First-principles data

DFT (LDA) gives a sheet of HfSnS4 (space group C2/c) (2 layers) a conduction band minimum below the vacuum level of 5.93 eV.